- baddeleyite (zirconium oxide), (Cl_{O}–C_{O}) defect complex: DFT (r2SCAN) (remark: a level of C_O–Cl_O may be missing) metastable transition level above valence band (+6/+5) 1.32 eV, metastable transition level above valence band (+5/+4) 1.62 eV, metastable transition level above valence band (+3/+2) 1.97 eV, metastable transition level above valence band (+2/+1) 2.29 eV, metastable transition level above valence band (+1/0) 2.11 eV, metastable transition level above valence band (0/-1) 2.06 eV
- alpha-quartz germanium oxide, (V_{O}–F_{O}) defect complex: hybrid DFT (HSE06) (remark: F_O–v_O(+3) may not be converged) metastable transition level above valence band (+3/+2) 2.74 eV, metastable transition level below conduction band (+3/+2) 2.73 eV